P42/mnm MgF2(110) on P3221 SiO2(10-10), fit 2 was studied in r2SCAN+rVV10 with HSE06 band edges, where its valence offset (film less substrate) equals -1.76 eV and its conduction offset (film less substrate) equals 0.0118 eV.

P4<sub>2</sub>/mmc platinum(II) sulfide (101) grown on C2/c Rb<sub>2</sub>PaF<sub>7</sub>(001), coincidence cell 2 was studied in r2SCAN+rVV10 with HSE06 band edges, where its valence offset (film less substrate) equals 5.40 eV and its conduction offset (film less substrate) equals 1.04 eV.